DFT results

Formula  Symmetry  Case  Functional  Remark  Result
Al vacancy complexed with substitutional O on the N site at the 180° (21-30) domain wall in wurtzite AlN  -  IDB*-type boundary kinked every 2½ cells, advancing by displacement of its kinks, defect in the -2 charge state occupying (0.333, 0.667, 0) and (-0.333, 0.333, 0) of the non-polar parent structure's cell, 82 Å² of wall per defect  r²SCAN+rVV10  not checked against measurements; uncorrected for its images' field, which can attract the wall  overall DW propagation barrier across the defect site (easier direction) 1.676 eV; overall energy barrier for the domain wall to pass the defect, harder direction 1.771 eV
an O vacancy in amorphous In-Ga oxide (In:Ga = 3:1)  -  mean over sites  r2SCAN  a learned potential made the glass; not checked against measurements  minimum one-hop energy barrier for vacancy migration, charge +2 0.48 eV
InP (F-43m) at 6.25% Ge occupancy of the In site (1.2×10²¹ Ge atoms per cm³)  -  non-SOC calculation, ordered array of charge-neutral dopants, undoped r2SCAN+rVV10 cell parameters  HSE06 on r²SCAN geometries  not checked against measurements; its carriers are neither clearly free nor bound  total moment μ_tot per dopant 0.50 μ_B; local magnetization on Ge 0.08 μ_B; magnetic moment on the neighbours of Ge 0.16 μ_B
wurtzite ZnO doped with 4.17% Mg on the cation sites  -  cell and ions relaxed to zero stress, single Zn46Mg2O48 SQS cell  PBEsol  not checked against measurements  longitudinal acoustic velocity along c (open circuit) 6.41 km s⁻¹
ZnF2(110)  -  reaction Zn* + TMEDA(g) → Zn(TMEDA)* (TMEDA = tetramethylethylenediamine) at a top Zn atom (originally bonded to 5 F), 1.65 nm² cell  RPBE//r²SCAN+rVV10  not checked against measurements  ligand-uptake reaction energy -0.29 eV
β-Si3N4(0001) with 6.0 NH2 and 6.0 NH per nm²  -  etch step (*N)SiF3 + HCOOH(g) → *NH + SiF3(OCHO)(g) (HCOOH breaking the last Si-N back bond; once the site has reacted with 2 HF), 1.50 nm² cell  transition-state theory on ωB97M-V//r²SCAN+rVV10 with a CCSD(T) cluster correction  r2SCAN+rVV10 missed its lab check on barriers  log10 of the rate of passing over the activation barrier in s⁻¹ per available site, gas reactant at 1 Torr, 25 °C -5.2; log10 of the rate of passing over the activation barrier in s⁻¹ per available site, gas reactant at 1 Torr, 250 °C -3.0; log10 of the rate of passing over the activation barrier in s⁻¹ per available site, gas reactant at 1 Torr, 600 °C -1.7; common logarithm of the elementary-step rate constant in s⁻¹ at 25 °C, referenced to the adsorbed state -4.9; common logarithm of the elementary-step rate constant in s⁻¹ at 250 °C, referenced to the adsorbed state 1.9; common logarithm of the elementary-step rate constant in s⁻¹ at 600 °C, referenced to the adsorbed state 5.6
wurtzite AlN co-doped with Zn (16.7% of cation sites) and Ta (8.33% of cation sites)  -  zero stress, single Al36Zn8Ta4N48 SQS, lowest-energy unconstrained switching path found, 48 f.u. reversed  r²SCAN+rVV10  not checked against measurements  energy barrier to polarisation reversal, ΔE_b 82.4 meV per formula unit
gaseous TaCl4(OtBu)  -  name: (tert-butoxo)tetrachlorotantalum  binary-encounter-Bethe (BEB) theory on Hartree-Fock orbitals with an ωB97M-V threshold  not checked against measurements; its ionization threshold is unsure; Hartree-Fock's electronic state may differ from DFT's  12 eV total electron ionisation (EI) cross-section 0.182 Å²; 15 eV total electron ionisation (EI) cross-section 2.10 Å²; 20 eV total electron ionisation (EI) cross-section 8.16 Å²; 30 eV total electron ionisation (EI) cross-section 17.0 Å²; 50 eV total electron ionisation (EI) cross-section 24.6 Å²; 70 eV total electron ionisation (EI) cross-section 26.4 Å²
uncovered (110) face of molybdenum  -  N atom (bonded to N and O, and to 2 Mo of the surface) of intact adsorbed N2O, at a coverage of 0.89/nm²  PBEsol ΔSCF on r²SCAN+rVV10 geometries  at best metastable, as a reacted form is lower  N 1s core-level binding energy (CLBE, Fermi-level reference, aligned to one measured peak) 400.07 eV
gaseous Sn(OMe)  -  name: methoxotin  ωB97X-D3(BJ)  -  Sn partial atomic charge (Hirshfeld) 0.27 e; Hirshfeld charge of the OMe group -0.27 e; Hirshfeld atomic spin population of tin 0.93; Hirshfeld spin population on the methoxo ligand 0.07
excess fluorine atom in a-WSi2  -  mean of the model structures  r2SCAN  not checked against measurements; a cell of the glass isn't fully settled; a most stable site has a host atom moved to another place, and a lower one may have been missed; a learned potential made the glass  zero-point correction to the solution energy at the most stable site (from F2 gas) 0.03 eV
amorphous InGaZnO4 of low density (4.75 g/cm³)  -  O atom (bonded to 1 In, 1 Ga and 1 Zn at 1.83 to 2.09 Å) (the higher in coupling of 2 such), defect-free, quenched sample 7  HSE06 on r²SCAN geometries  such values missed their lab check; a learned potential made the glass  electric quadrupole coupling constant C_Q of the O-17 nucleus 5.34 MHz
α-Al2O3  -  In_Al center, μ_i = μ_i(pure element) for every species  r²SCAN with HSE06 band edges  not checked against measurements  formation energy (E_F = E_g/2) 5.06 eV; defect charge state q (E_F at midgap) 0.00 e
OH-terminated SiO2(101) (α-cristobalite, single silanols, 4.9 OH nm⁻²)  -  etch step (*O)3TiF + H2O(g) → (*O)2TiF(OH)···*OH (H2O adding across the Ti-O back bond; Ti in place of the reacting Si atom), 1.63 nm² surface cell  HSE06-D3(BJ)//r²SCAN+rVV10 with a ωB97M-V cluster correction  not checked against measurements  reactant adsorption energy (negative if bound) -0.64 eV; energy change on forming the product from the separated reactants -0.13 eV
reaction cyclo[CCHCHCHCHCH]* → cyclo[CCCHCHCHCH]* + H* on Si-terminated hexagonal MoSi2(10-11)  -  -  rev-vdW-DF2  not checked against measurements  reaction energy E_rxn, non-interacting separate adsorbates -0.47 eV
CSi  P63mc  Ni substituting for Si at the C-core basal-plane 90° Shockley partial, 4H polytype, Burgers vector 1/3⟨1-100⟩, line along ⟨11-20⟩, glide plane (0001), core structure: glide set, with the double-period reconstruction, one defect per 12.3 Å of line  HSE06 on r²SCAN geometries  not checked against measurements  ground-state charge of the core-segregated defect with E_F at the middle of the band gap -1 e; most stable charge state in the bulk with the Fermi level at mid-gap -1 e; Fermi level above the bulk VBM at which the defect at the core changes between charge states 0 and -1 1.17 eV; Fermi level above the bulk VBM at which the defect at the core changes between charge states -1 and -2 2.70 eV; (+1/0) transition level above the bulk valence band maximum for the defect in bulk material 0.40 eV; (0/-1) transition level above the bulk valence band maximum for the defect in bulk material 0.82 eV
hydroxylated m-HfO2(001) (7.6 bridging OH nm⁻²)  -  reaction O-H* + SiMe3(NMe2) → O-SiMe3* + HNMe2 (first ligand exchange), 1.06 nm² surface cell  r²SCAN+rVV10  -  R(H-N) in the transition-state geometry, new bond 1.03 Å; R(Si-O) in the transition-state geometry, new bond 2.07 Å; TS bond length of the O–H bond that is cleaved 2.06 Å; TS bond length of the Si–N bond that is cleaved 1.92 Å; ν_i(TS), lower bound 41 cm^-1
clean (111) facet of Cu  -  full inhibitor layer of pinacolborane (bound by HBpin → BC6H12O2* + ½ H2), A = 1.48 nm², θ = 2.7 molecules nm⁻²  r²SCAN+rVV10  this method missed its lab check on layers' densities and losses  layer-averaged reaction energy per molecule -0.52 eV; reaction energy for re-adsorption of the most weakly bound molecule -0.54 eV
InPb3Zr5  P63/mcm  r2SCAN-optimized geometry  HSE06 + Boltzmann transport with a constant mean free path  not checked against measurements  transverse orbital magnetoresistance Δρ/ρ at Bλ = 100 T nm (averaged over three axes) 4.0 %; transverse orbital magnetoresistance Δρ/ρ at Bλ = 1000 T nm (averaged over three axes) 68 %; longitudinal orbital MR (three-axis average, field × mean free path = 100 T nm) 1.7 %; longitudinal orbital MR (three-axis average, field × mean free path = 1000 T nm) 21 %
scission of SiFN(CH3)2* into SiN(CH3)2* and F* on the (100) face of the δ phase of Ni2Si terminated by Ni (axes b < a < c)  -  -  optB88-vdW//rev-vdW-DF2  the same calculation in rev-vdW-DF2 missed its lab check  activation barrier relative to the adsorbed reactant 1.28 eV
Rh  Fm-3m  P trapped at a vacancy, P next to 12 Rh  r2SCAN  not checked against measurements  interstitial P–vacancy binding energy without zero-point correction (positive = attractive) 2.86 eV
Si(110) covered with hydrogen except at the reacting site  -  band of the bend of H bonded to two Si (one mode per cell) at the reacting site after the step SiH2CH3* → SiH* + CH4(g) (at two bonded surface atoms (Si-SiH2CH3 and Si-H)), cell area 1.3 nm²  PBEsol  not checked against measurements; the product may have lower forms  out-of-plane IR intensity per cell 1.8 km/mol
amorphous La2O3/amorphous HfO2 heterostructure  -  O atom (bonded to 4 Hf at 2.10 to 2.32 Å; 3.6 Å into the amorphous HfO2 from the interface) in a stack  HSE06 ΔSCF  atoms' shifts narrowly missed their lab check; one small model of the interface; includes this model's interface dipole  ΔBE(O 1s) vs. the amorphous La2O3 interior mean 1.93 eV
a free-standing (010) film of 6 cation layers cut from polar orthorhombic (Pca21) ZrO2  -  polar axis c, at +1.5% biaxial strain, bare  r²SCAN+rVV10  not checked against measurements; it may have no barrier to the lower form; only metastable  normalised mid-film polar displacement δ/δ_bulk along the bulk displacement direction 118 %; in-plane polar displacement of cations relative to anions at the film centre (magnitude) 0.324 Å; out-of-plane polar displacement of cations relative to anions at the film centre (magnitude) 0.000 Å
polar o-phase (Pca21) ZrO2 containing uncompensated O vacancies at a site concentration of 1.56%  -  fully relaxed (zero stress), Zr32O63 supercell, single ferroelectric domain, Voigt axes 1 ∥ long lattice vector and 3 ∥ P counted from fluorite  HSE06  not checked against measurements  piezoelectric strain constant d33 -2.3 pm/V; piezoelectric strain constant d31 -3.7 pm/V; piezoelectric strain constant d32 -2.4 pm/V; piezoelectric strain constant d15 -3.5 pm/V; piezoelectric strain constant d24 7.2 pm/V; clamped-film piezoelectric coefficient d33,f along c -4.09 pm/V
the reaction Sc(N(CH3)2)3(g) + 6 [AlH(CH3)2]2(g) → Al3Sc(s) + 9 Al(CH3)3(g) + 3 HCN(g) + 9 H2(g)  -  -  rev-vdW-DF2  this method missed its lab check, putting depositions too far uphill  electronic energy of reaction 8.81 eV; ΔG_rxn (200 °C, each gas at 1 bar) -2.19 eV; ΔG_rxn (300 °C, each gas at 1 bar) -4.18 eV; ΔG_rxn (400 °C, each gas at 1 bar) -6.18 eV
amorphous In-Ga-Zn oxide (In:Ga:Zn = 1:1:2)  -  O atom (bonded to 1 Ga and 2 Zn at 1.82 to 1.93 Å), defect-free, quenched sample 2  r2SCAN  such values missed their lab check; a learned potential made the glass  electric quadrupole coupling constant C_Q of the O-17 nucleus 3.61 MHz; EFG asymmetry parameter η 0.79
Ge  Fd-3m  under [210] uniaxial tensile stress  r2SCAN  -  transverse strain ε_[001] under an applied tensile strain of 15% -5.0 %; transverse strain ε_[001] under an applied tensile strain of 17.5% -6.3 %; transverse strain ε_[001] under an applied tensile strain of 20% -8.2 %; transverse strain ε_[001] under an applied tensile strain of 22.5% -10.4 %; transverse strain ε_[001] under an applied tensile strain of 25% -13.1 %; transverse strain ε_[001] under an applied tensile strain of 27.5% -15.2 %
gas-phase protolysis Ni(CH2CHCH2)Cp + CH3OH → Ni(CH2CHCH2)(CH3O) + CpH  -  -  ωB97X-D3(BJ)  -  r(Ni–O) for the bond formed in the first product 1.74 Å; Mayer bond order of the first product's new nickel–oxygen bond 0.88; Ni Hirshfeld charge (first product) 0.21 e; interatomic distance R(H-C) of the newly created bond in the second product 1.11 Å; Mayer's bond order for the new hydrogen-carbon bond in the second-listed product 0.92
amorphous In-Ga-Zn-O (In:Ga:Zn = 1:3:2)  -  O atom (bonded to 2 Ga and 1 Zn; 3.16 Å from the defect) at an O vacancy (charge +2; the missing O was bonded to 2 Ga and 1 Zn; nearest metals Ga at 2.3 Å, Zn at 2.7 Å, Ga at 3.2 Å, Ga at 3.4 Å and Zn at 3.5 Å)  LAK on r²SCAN geometries  such values missed their lab check; a learned potential made the glass  electric quadrupole coupling constant C_Q of the O-17 nucleus 5.17 MHz
Ti single atom + V_S(top) in free-standing 1T-PtS2 monolayer  -  -  RPBE on r²SCAN+rVV10 geometries  the same calculation in r2SCAN+rVV10 missed its lab check; the top is a crossing of two electronic states  relative energy of the permeation transition state (reference: isolated atom) -3.19 eV
amorphous phase of Hf2Si2O5N2  -  reaction Hf-N + NH3 → Hf-NH2 + H-N of one molecule with one Hf-N bond, for one representative 2.33 Å Hf–N bond, attacked Hf coordinated by 6 O and 1 N, leaving N by 1 Si and 3 Hf, at 90°, 101° and 114° to the breaking bond  transition-state theory on r²SCAN+rVV10  not checked against measurements; a learned potential made the glass; other bonds change too; may be several orders of magnitude too high; the search is unsure in glasses with a metal; includes a lasting rearrangement of the glass; no tunnelling or back reaction  log10 of the reaction rate per bond in s⁻¹ at 25 °C, in equilibrium with the gas at 1 bar -26.8